First-principles data

At the r2SCAN level, a neutral In vacancy (next to 12 Ag) in Ag10In3SnSb2 [Pm] (32-atom cell, from the pure elements) (remark: doubtful: a label or description may not fit the structure that was computed) shows a formation enthalpy of 0.43 eV.

At the SevenNet-l3i5 (machine-learned potential) level, the point defect $\mathrm{Vac_{Sc}}^{0}$ (site 2 of 2) in Ba$_4$Sc$_3$O$_{10}$ [No. 139] (34-atom supercell, elemental reference states) shows a formation enthalpy of 13.21 eV.

At the LDA level, a neutral In vacancy (site 7 of 8) in In8P3AsSb4 [Pm] (32-atom cell, from the pure elements) (remark: doubtful: it includes the strain energy of another functional's geometry) shows a formation enthalpy of 3.17 eV.

According to PET-OMat-S (machine-learned potential), the point defect $\mathrm{Va_{N}}^{0}$ in TiV$_2$N [No. 129] (32-atom supercell, elemental reference states) has a formation enthalpy of 3.46 eV.

According to PBEsol, a neutral Tl vacancy in TlHSnF6 [P1] (36-atom cell, from the pure elements) has a formation enthalpy of 3.55 eV.

At the HSE06 level, the point defect $\mathrm{Hg_{Cd}}^{0}$ in CdHgSSe [No. 31] (32-atom supercell, elemental reference states) shows a formation enthalpy of 0.96 eV.

At the PBEsol level, the point defect $\mathrm{Vac_{As}}^{0}$ (next to 2 Ga and 2 In) in InGa$_3$NAs$_3$ [No. 6] (32-atom supercell, elemental reference states) shows a formation enthalpy of 1.34 eV.

According to PET-OMat-S (machine-learned potential), the point defect $\mathrm{Vac_{Mn}}^{0}$ in MnPd$_7$ [No. 225] (Pd-rich limit, 32-atom supercell) (remark: not the ground state) has a formation enthalpy of 0.91 eV.

At the HSE06 level, the point defect $\mathrm{Vac_{C}}^{0}$ in Y$_4$CSn$_2$ [No. 139] (35-atom supercell, elemental reference states) (remark: doubtful: it includes the strain energy of another functional's geometry) shows a formation enthalpy of 1.60 eV.

According to TM, a neutral Sr interstitial in SrHfCu4Al2 [P-6m2] (32-atom cell, from the pure elements) (remark: doubtful: it includes the strain energy of another functional's geometry) has a formation enthalpy of 2.00 eV.

At the r2SCAN level, the point defect $\mathrm{Vac_{Al}}^{0}$ (site 1 of 3) in ordered Ga$_{0.5}$Al$_{0.5}$As [No. 1] (24-atom supercell, elemental reference states) (remark: doubtful) shows a formation enthalpy of 4.14 eV.

At the vdW-DF-cx level, the point defect $\mathrm{Pt_{Ni}}^{0}$ (next to 4 Ni and 8 Pt) in MoPt$_4$Ni$_3$ [No. 12] (32-atom supercell, elemental reference states) (remark: doubtful: it includes the strain energy of another functional's geometry) shows a formation enthalpy of 0.12 eV.

At the PET-MAD-S 1.6 (machine-learned potential) level, the point defect $\mathrm{Br_{Nb}}^{0}$ in Fr$_2$NbSeBr$_5$ [No. 107] (36-atom supercell, elemental reference states) shows a formation enthalpy of 7.03 eV.

At the PBEsol level, the point defect $\mathrm{Vac_{Pd}}^{0}$ (site 3 of 3) in Pd$_2$Au$_3$Cu [No. 12] (36-atom supercell, elemental reference states) shows a formation enthalpy of 1.09 eV.

At the rMS-RPBEl level, the point defect $\mathrm{Mg_{Zn}}^{0}$ in Sr$_5$MgZn$_2$ [No. 69] (32-atom supercell, elemental reference states) (remark: doubtful: it includes the strain energy of another functional's geometry) shows a formation enthalpy of 0.48 eV.

At the rev-vdW-DF2 level, the point defect $\mathrm{Va_{Te}}^{0}$ (site 4 of 4) in Mo$_2$VReTe$_8$ [No. 44] (24-atom supercell, elemental reference states) (remark: doubtful: it includes the strain energy of another functional's geometry) shows a formation enthalpy of 2.06 eV.

At the PET-OMat-S (machine-learned potential) level, a neutral Si vacancy in SiGe [P3m1] (36-atom cell, Si-rich) shows a formation enthalpy of 2.78 eV.

According to r2SCAN+rVV10, the point defect $\mathrm{Vac_{Pd}}^{0}$ in FePtPdCu [No. 119] (32-atom supercell, elemental reference states) has a formation enthalpy of 2.00 eV.

According to vdW-DF3-opt2, the point defect $\mathrm{In_{Y}}^{0}$ in YSc$_2$InN$_4$ [No. 10] (32-atom supercell, elemental reference states) (remark: doubtful: it includes the strain energy of another functional's geometry) has a formation enthalpy of 4.19 eV.

At the r2SCAN+SOC level, the point defect $\mathrm{Ag_{Au}}^{0}$ (next to 4 Ag and 8 Au) in Au$_4$Ag [No. 139] (Ag-rich limit, 25-atom supercell) (remark: doubtful: it includes the strain energy of another functional's geometry) shows a formation enthalpy of -0.11 eV.

At the r2SCAN level, the point defect $\mathrm{Vac_{Ti}}^{0}$ in TiNbMo$_6$ [No. 123] (32-atom supercell, elemental reference states) shows a formation enthalpy of 4.17 eV.

According to HSE06, the point defect $\mathrm{Vac_{N}}^{0}$ in Ti$_3$NbN [No. 221] (35-atom supercell, elemental reference states) (remark: doubtful: it includes the strain energy of another functional's geometry) has a formation enthalpy of 4.48 eV.

At the PET-OMat-S (machine-learned potential) level, a neutral Zn interstitial in BaSrZn2 [R3m] (28-atom cell, from the pure elements) shows a formation enthalpy of -0.02 eV.

At the r2SCAN level, the point defect $\mathrm{Li_{i}}^{0}$ in ordered Mg$_{0.5}$Hg$_{0.5}$Te [No. 115] (32-atom supercell, elemental reference states) (remark: doubtful) shows a formation enthalpy of -0.62 eV.